Calculated properties

formula & symmetry & theory & remark & ΔE$_{f}$ [eV/atom] \\
\hline
Mg5MnPt6 & Immm & PBEsol & not the ground state & -0.7 \\